Simulation summary

With PBEsol, we obtain for Si-doped monoclinic Hf0.5Zr0.5O2 (P21/c) with 6.25% of cation sites substituted (stress-free, one quasi-random Hf15Zr15Si2O64 cell) (remark: not checked against measurements) a relative energy with respect to the ferroelectric Pca2_1 phase of -50.5 meV per formula unit.
Calculations on the reaction Cl* + H* → HCl(g) (recombinative desorption) at neighbouring atoms of two dimers in one row (Ge-Cl and Ge-H) on otherwise H-covered Si(001)-2×1, with its top two layers of Ge (2.36 nm² cell) with r2SCAN+rVV10 (remark: this method missed its lab check on barriers; the saddle may be that of another motion) yield an activation energy of 2.08 eV, a barrier for the back reaction of the adsorbed products of 0.01 eV and a maximum uphill energy along the full pathway through desorption, from any state to any later one of 2.42 eV.
Calculations on an O atom (bonded to 2 In, 1 Ga and 1 Zn; 2.85 Å from the defect) at an O vacancy holding one H (charge -1; as H on metal; the missing O was bonded to 1 In, 1 Ga and 1 Zn; nearest metals Zn at 1.6 Å, Ga at 2.0 Å, In at 2.5 Å, Ga at 3.2 Å and Zn at 3.7 Å) in low-density amorphous InGaZnO4 (4.75 g/cm³) with r2SCAN (remark: not checked against measurements; a learned potential made the glass; metals trap two of the electrons, and in HSE06 such forms are almost never as stable as charge +1; without the cell's charged background, about 0.2 eV higher per unit of positive charge; with the core hole its sign may differ) yield an initial-state O 1s core-level binding energy shift relative to the O average in the defect-free film of 0.78 eV and a defect-induced initial-state shift in the O 1s binding energy of the same atom of -0.16 eV.
With B2GP-PLYP-D3(BJ)//ωB97X-D3(BJ), we obtain for the gas-phase dissociative ionization e⁻ + Ta(NtBu)(NH2) → Ta(NH2)⁺ + NtBu + 2 e⁻ (remark: not checked against measurements; spin-contaminated; a ground state's spin is unsure) a reaction threshold energy from thermochemistry at 0 K of 13.04 eV.
With DD-RSH-CAM, we obtain for a carbon interstitial defect in B3 aluminum antimonide (remark: a lower state may be missing; spin-orbit coupling matters here, and is left out; a charge may not be stable; this method missed its lab check) a (-/0) defect level above the top of the valence band of 1.02 eV, a (-/0) defect level below the bottom of the conduction band of 0.77 eV, a (2-/-) defect level above the top of the valence band of 1.18 eV and a (2-/-) defect level below the bottom of the conduction band of 0.61 eV.
Calculations on (diethylamino)trimethylsilane adsorbed on amorphous SiO2 with 4.1 OH per nm² (1.45 nm² cell) with HSE06-D3(BJ)//r2SCAN+rVV10 (remark: not checked against measurements; one patch of a glass that a learned potential made; the slab has a lower form) yield a ΔE_ads for the molecularly adsorbed state (negative = stable) of -1.11 eV.
Calculations on heavily arsenic-doped 4H-SiC (P6_3mc) with 1.56% carbon-site substitution (7.6×10²⁰ cm⁻³) (periodic array of neutral dopants, site beside 4 Si (hexagonal), at the undoped r2SCAN lattice, site symmetry 3m, no spin-orbit coupling) with TASK on r2SCAN geometries (remark: the same calculation in HSE06 missed its lab check; another form is close in energy, and other methods may prefer it) yield an optical mass m_opt of the unperturbed host bands filled to the same electron concentration of 0.407 m_0 and an unscreened Drude plasma frequency of the pure host with equivalent rigid-band electron doping of 1.60 eV.
Calculations on CF3CO* dissociation to CF2CO* + F* at the (211) surface of rhodium with harmonic transition-state theory on rev-vdW-DF2 (remark: this method missed its lab check on barriers) yield a log10(k_f/s⁻¹) at 200 °C of 3.2, a log10(k_f/s⁻¹) at 300 °C of 4.8, a log10(k_f/s⁻¹) at 400 °C of 6.0 and a log₁₀(k_−1/s⁻¹), reverse step, per site with θ = 1 for each reacting adsorbate, T = 300 °C of -1.4.
With scalar-relativistic ωB97M-V, we obtain for a two-atom system of uncharged Ar and Ga in free space (lowest electronic state found, classical scattering by the repulsive part of the potential, by centre-of-mass energy) (remark: not checked against measurements) a cross section for momentum transfer at an energy of 100 eV of 3.60 Å², a cross section for momentum transfer at an energy of 300 eV of 2.03 Å², a cross section for momentum transfer at an energy of 1000 eV of 1.03 Å² and a cross section for momentum transfer at an energy of 3000 eV of 0.501 Å².
Calculations on the reaction O-[C3H9Si]* + Ru(EtCp)2 → O-Ru(EtCp)* + [C3H9Si]EtCp (Ru(EtCp)2 = bis(ethylcyclopentadienyl)ruthenium) at a full inhibitor layer of (dimethylamino)trimethylsilane (bound by SiMe3(NMe2) + H* → SiC3H9* + C2H7N; 2.5 per nm²), less one molecule per cell, on amorphous HfO2 with 6.7 OH per 100 Å² of surface (1.19 nm² cell) with HSE06-D3(BJ)//r2SCAN+rVV10 (remark: not checked against measurements; one patch of a glass that a learned potential made) yield a ΔE_rxn (separated reactants → adsorbed products) of 3.03 eV and a ΔE_rxn (separated reactants → separated products) of 3.53 eV.
Calculations on the gas-phase reaction InCl2(NHiPr) → InCl2 + NHiPr with ωB97M-V//PBE0-D3(BJ) in PySCF (remark: not checked against measurements) yield a bond strength as the dissociation enthalpy at T = 298 K of 263.7 kJ mol⁻¹.
Calculations on gaseous InEt3 with PBE0-D3(BJ) yield a magnitude of the dipole moment of 0.06 D, a HOMO energy level of -6.42 eV, a calculated ε_LUMO − ε_HOMO of 5.51 eV, a zero-point vibrational correction of 505.0 kJ mol⁻¹, a standard absolute molar entropy, 298 K of 463 J/(mol K) and a wavenumber of the strongest IR-active mode in the harmonic approximation of 3023 cm⁻¹.
With HSE06, we obtain for B incorporated in place of trivalent Si (bonded to three Si) near the interface of the HfO2/Si(001) stack (0.6 Å into the Si from interface 1, the upper (001) face of Si against HfO2) (remark: one site in one model; this method missed its lab check) a one third of the trace of the 11B hyperfine tensor A, atom with the most spin, charge state -1 of 46.4 MHz.
Calculations on RuCp2 adsorbed on Ru(0001) precovered with 3.8 NH per nm² (1.59 nm² cell) with r2SCAN+rVV10//rev-vdW-DF2 (remark: the same calculation in rev-vdW-DF2 missed its lab check on clean surfaces) yield a binding energy to the surface (negative if bound) of -0.89 eV.
With rev-vdW-DF2, we obtain for (CH3)3CNH_ads → (CH3)3CN_ads + H_ads on silicon-terminated Mo5Si3(110) a nitrogen-hydrogen distance in the activated complex (bond being broken) of 1.52 Å, a magnitude of the TS imaginary frequency with the slab atoms held fixed of 1218 cm⁻¹, a total net Bader charge of the adsorbed species in the TS geometry of -0.94 e and a ΔE_ZPE‡ for the forward reaction of -0.20 eV.
With B3LYP-D4/C-PCM with no outer waters, we obtain for [SnF3(OH)(H2O)2] in aqueous solution (octahedral, singlet) a minimum Sn–F bond length of 1.979 Å, a longest bonded Sn–F distance of 1.985 Å, a length of the Sn–O(H) bond of 1.992 Å, a min. Sn–water bond length of 2.210 Å and a longest Sn–O(H2O) bond of 2.216 Å.
Calculations on the NiCl2* → NiCl* + Cl* step on the Ni-terminated δ-Ni2Si(100) slab (axes b < a < c) with harmonic transition-state theory on r2SCAN+rVV10//rev-vdW-DF2 (remark: the same calculation in rev-vdW-DF2 missed its lab check on barriers) yield a log10(k_f/s⁻¹) at 200 °C of 10.4, a log10(k_f/s⁻¹) at 300 °C of 10.8, a log10(k_f/s⁻¹) at 400 °C of 11.1, a log₁₀(k_−1/s⁻¹), reverse step, per site with θ = 1 for each reacting adsorbate, T = 300 °C of 8.7 and a common logarithm of the reaction probability per molecule striking the surface from the gas at 300 °C of 0.0.
Calculations on CH3NCCH2 on the Sc/Si-terminated ScSi(010) surface (c < a < b setting) with RPBE//rev-vdW-DF2 (remark: the same calculation in rev-vdW-DF2 missed its lab check on binding energies) yield a Gibbs adsorption energy within the harmonic approximation at 200 °C and 10 Pa of -0.22 eV, a Gibbs adsorption energy within the harmonic approximation at 300 °C and 10 Pa of 0.06 eV and a Gibbs adsorption energy within the harmonic approximation at 400 °C and 10 Pa of 0.35 eV.
With LDA + Landauer transport, we obtain for Mn substituting for Ru at the Σ3 (111)[1-10] symmetric tilt grain boundary in CsCl-type RuAl (3.24 solute atoms per nm²) (remark: the same calculation in r2SCAN missed its lab check on pure metals' clean boundaries; the functionals differ widely on the added resistance; what a magnetic solute adds depends strongly on the functional; may not be converged) a RA of the spin-up channel alone of 2.43 fΩ m² and a specific resistance, ↓ spin channel only of 3.95 fΩ m².
Calculations on gaseous RuCp(CO)2 (name: dicarbonyl(cyclopentadienyl)ruthenium) with ωB97X-D3(BJ) yield a shortest Ru–C bond length (central atom to ligand) of 1.880 Å, a max. central atom-ligand distance d(Ru-C) of 2.279 Å, a C–Ru–C angle of 92 °, a smallest angle at Ru between C and a Cp ring centroid of 129 ° and a largest C–Ru–Cp(centroid) angle of 130 °.
With r2SCAN+rVV10//PBE0-D3(BJ), we obtain for the gas-phase reaction Ti(N(CH3)2)2Cl2 → Ti(N(CH3)2)Cl2 + N(CH3)2 (remark: not checked against measurements) a reaction enthalpy at 298 K of 313.1 kJ mol⁻¹.
With ωB97M-V/SMD//B3LYP-D4, we obtain for the first transition state in the aqueous cleavage of the Si-O bond of Si(CH3)(OH)2-OSiH3 (a cluster model of a low-k organosilicate) by water (helped by F⁻) (3 further explicit waters, etchant at 1 mol/L, associative path; at this point: Si-O forms) a Wiberg bond index (WBI) for the Si-O bond to the departing group of 0.63, an intrinsic atomic orbital (IAO) charge on the Si center of 1.80 e, an IAO partial charge of the leaving oxygen atom of -1.03 e and a Wiberg bond order (WBO) of the forming silicon–oxygen bond of 0.22.
Calculations on interstitial W in GaAl7N8 in Cm (an ordered alloy) with DD-RSH-CAM (remark: a lower state may be missing; spin-orbit coupling matters here, and is left out; less sure for a partly filled d or f shell; this method missed its lab check) yield a (4+/5+) defect level above the top of the valence band of 0.59 eV, a (4+/5+) defect level below the bottom of the conduction band of 5.39 eV, a (3+/4+) defect level above the top of the valence band of 1.57 eV, a (3+/4+) defect level below the bottom of the conduction band of 4.42 eV, a (2+/3+) defect level above the top of the valence band of 2.78 eV and a (2+/3+) defect level below the bottom of the conduction band of 3.20 eV.
With RPBE//r2SCAN+rVV10, we obtain for the reaction Al(NMe2)* + 2 F* → Al vacancy + AlF2(NMe2)(g) at a top Al atom (originally bonded to 2 O and 2 F) on non-crystalline Al2O3 with 7.2 F atoms per square nanometre (1.11 nm² cell) (remark: not checked against measurements; one patch of a glass that a learned potential made; the surface is metastable, as it has a lower form) a desorption energy (E_des) of the etch product of 1.38 eV.
With HSE06, we obtain for nitrogen incorporated on the carbon sublattice neighboring a carbon vacancy in 4H-silicon carbide (in its lowest form at each charge) (remark: its two charges lie on unlike sites or axes; not checked against measurements) a (0/+) defect level above the top of the valence band of 1.82 eV, a pressure coefficient of ε(+1/0) − E_V of 13 meV/GPa and a pressure coefficient of the (+1/0) transition level relative to the conduction band, as depth below the CBM of -11 meV/GPa.
Calculations on the reaction GeH3* + H* → GeH2* + H2(g) (elimination from an adsorbed fragment; the group's H leaves with the other site's H) at neighbouring atoms of two dimers in one row (Ge-GeH3 and Ge-H) on H-terminated Ge(001)-(2×1) except at the reaction site (2.56 nm² cell) with rev-vdW-DF2//r2SCAN+rVV10 (remark: not checked against measurements; includes a rearrangement after desorption) yield a desorption energy of the gaseous product of -1.10 eV.
Calculations on the aqueous oxidation of the Si-Si bond of SiH2(SiH3)-SiH3 (a cluster model of silicon) by H2O2 (3 further explicit waters, etchant at 1 mol/L, multistep oxidation) with B3LYP-D4/C-PCM (remark: this method missed its lab check) yield a rise in G at 25 °C evaluated between the same two points as the ωB97M-V barrier of 131.9 kJ mol⁻¹.
Calculations on wurtzite-type Al0.67Sc0.33N with boron substituted on 8.33% of the cation sites ((0001) film at -2% biaxial strain, one quasi-random Al28Sc16B4N48 cell) with HSE06 on r2SCAN+rVV10 geometries (remark: this method missed its lab check) yield a calculated band-gap energy (counting any defect levels) of 3.8 eV.
With PBEsol, we obtain for rock-salt AlN co-doped with 25 at.% Zn and 25 at.% Zr (cation basis) (stress-free, one quasi-random Al24Zn12Zr12N48 cell) (remark: the same calculation in r2SCAN+rVV10 missed its lab check) an energy referenced to the wurtzite polymorph of 151.6 meV per formula unit.
With r2SCAN, we obtain for a sodium interstitial defect in zinc-blende gallium(III) arsenide in F-43m (in the lowest form on its migration path) (remark: this method missed its lab check) an Ω_rel for q = +1 with E_F at the valence-band maximum of 16.7 Å^3 and a defect relaxation volume in charge state +1 at E_F = E_CBM of 34.4 Å^3.
With PBE0-D3(BJ)//ωB97X-D3(BJ), we obtain for the gas-phase dissociation SF4Cl → SF3Cl + F (remark: not checked against measurements) a bond dissociation energy D_0 of 1.96 eV.
With r2SCAN, we obtain for C segregated to the coincidence interface between Mo(001) and TiN(001) (one solute atom per 0.79 nm², matched at 8:9 surface cells, rotated by 45°, TiN strained by -0.7% and -0.7%) (remark: not checked against measurements; an idealized interface, with no sites tried inside the TiN) a surface segregation energy of an interstitial solute from bulk Mo onto the Mo fracture surface (< 0 when bound) of -2.78 eV.